When TiNbW2C3 (Cm) (1 + 1 superlattice) is calculated with r²SCAN, the Ti–neighbour distance averaged over the 5 closest atoms is 2.156 angstrom and the Nb–neighbour distance averaged over the 5 closest atoms is 2.205 angstrom.